Simulation summary

At the r2SCAN level, Al4N5Y [#186] shows a crystallographic density Dx of 3.86 g/cm^3, an E_hull (compound itself excluded from the hull) of 181 meV/atom and an atomization energy per atom of 5.76 eV/atom.

According to r2SCAN, ThMgAsN [R-3m] has a crystallographic density Dx of 7.06 g/cm^3, an E_hull (compound itself excluded from the hull) of -64 meV/atom and an atomization energy per atom of 5.31 eV/atom.

At the r2SCAN level, SrCa2B12O21 [Pmn21] shows a crystallographic density Dx of 3.57 g/cm^3, an E_hull (compound itself excluded from the hull) of 5 meV/atom and an atomization energy per atom of 6.69 eV/atom.

Measurements on Cl6HfTl2 (Fm-3m) find a density of 5.25 g/cm³. According to r²SCAN+rVV10, Cl6HfTl2 [#225] has a crystallographic density Dx of 5.49 g/cm^3, an E_hull (compound itself excluded from the hull) of -91 meV/atom and an atomization energy per atom of 3.98 eV/atom.

According to r2SCAN, Mn4Rh3Te4 [#25] has a crystallographic density Dx of 7.33 g/cm^3, an E_hull (compound itself excluded from the hull) of 184 meV/atom, an atomization energy per atom of 3.80 eV/atom and a DOS at EF of 0.60 per eV per atom.

At the r2SCAN level, Al3CrZr2 [#166] shows a crystallographic density Dx of 4.94 g/cm^3, an E_hull (compound itself excluded from the hull) of 10 meV/atom, an atomization energy per atom of 4.75 eV/atom and a DOS at EF of 0.60 per eV per atom.

According to r²SCAN+rVV10, Nb2PbS4Sn [#156] has a crystallographic density Dx of 6.22 g/cm^3, an E_hull (compound itself excluded from the hull) of 46 meV/atom, an atomization energy per atom of 5.04 eV/atom and a DOS at EF of 0.47 per eV per atom.

According to r2SCAN, K5N5OTi3 [#5] has a crystallographic density Dx of 2.63 g/cm^3 and an atomization energy per atom of 4.39 eV/atom.

At the r²SCAN+rVV10 level, Ag20Au3Ba4Cs2 [#160] shows a crystallographic density Dx of 8.42 g/cm^3, an E_hull (compound itself excluded from the hull) of 58 meV/atom, an atomization energy per atom of 3.08 eV/atom and a DOS at EF of 0.53 per eV per atom.

At the r2SCAN level, NaSc7Ta4WC9F6 [P1] shows a crystallographic density Dx of 6.88 g/cm^3, an E_hull (compound itself excluded from the hull) of 0 meV/atom, an atomization energy per atom of 6.89 eV/atom and a DOS at EF of 0.03 per eV per atom.

According to r2SCAN, Li3BiZn2O6 [C2/m] has a crystallographic density Dx of 6.29 g/cm^3, an E_hull (compound itself excluded from the hull) of 18 meV/atom and an atomization energy per atom of 3.89 eV/atom.

At the r2SCAN level, Hf17Ge18 [Cmcm] shows a crystallographic density Dx of 11.38 g/cm^3, an E_hull (compound itself excluded from the hull) of 21 meV/atom, an atomization energy per atom of 5.74 eV/atom and a DOS at EF of 0.29 per eV per atom.

According to r2SCAN, Al6Be2O11 [#15] has a crystallographic density Dx of 3.77 g/cm^3 and an atomization energy per atom of 6.34 eV/atom.

According to r²SCAN+rVV10, F6H3Ir [#204] has a crystallographic density Dx of 3.82 g/cm^3, an E_hull (compound itself excluded from the hull) of 91 meV/atom and an atomization energy per atom of 3.53 eV/atom.

According to r2SCAN, B13CSc [#46] has a crystallographic density Dx of 2.88 g/cm^3, an E_hull (compound itself excluded from the hull) of -50 meV/atom and an atomization energy per atom of 6.43 eV/atom.

According to PBEsol, GeRh3Sb3Ti2 [#156] has a crystallographic density Dx of 8.24 g/cm^3 and a DOS at EF of 0.36 per eV per atom.

At the r²SCAN+rVV10 level, As2Ca2CdMgTe [#160] shows a crystallographic density Dx of 4.55 g/cm^3, an E_hull (compound itself excluded from the hull) of -1 meV/atom and an atomization energy per atom of 3.54 eV/atom.

In the lab, F2Mg (sellaite, P42/mnm) shows a density of 3.18 g/cm³. According to PBEsol, F2Mg [#141] has a crystallographic density Dx of 2.83 g/cm^3 and an E_hull (compound itself excluded from the hull) of 32 meV/atom.

According to r2SCAN, GaNaO6Si2 [#60] has a crystallographic density Dx of 3.90 g/cm^3, an E_hull (compound itself excluded from the hull) of 23 meV/atom and an atomization energy per atom of 5.70 eV/atom.

According to r2SCAN, BC7La [#63] has a crystallographic density Dx of 3.68 g/cm^3, an E_hull (compound itself excluded from the hull) of 74 meV/atom, an atomization energy per atom of 7.19 eV/atom and a DOS at EF of 0.23 per eV per atom.

At the r2SCAN level, IrSn4 [#152] shows a crystallographic density Dx of 9.49 g/cm^3, an E_hull (compound itself excluded from the hull) of 13 meV/atom, an atomization energy per atom of 4.20 eV/atom and a DOS at EF of 0.25 per eV per atom.

At the r2SCAN level, LiO4V3 [#221] shows a crystallographic density Dx of 5.09 g/cm^3, an E_hull (compound itself excluded from the hull) of 41 meV/atom, an atomization energy per atom of 5.76 eV/atom and a DOS at EF of 0.53 per eV per atom.

At the r2SCAN level, Sr2Si3O8 [P21/c] shows a crystallographic density Dx of 3.43 g/cm^3, an E_hull (compound itself excluded from the hull) of 40 meV/atom and an atomization energy per atom of 6.27 eV/atom.

According to r2SCAN, Be2Sn3Se3S3Cl4 [P-1] (no spin) has a crystallographic density Dx of 3.14 g/cm^3 and an atomization energy per atom of 3.49 eV/atom.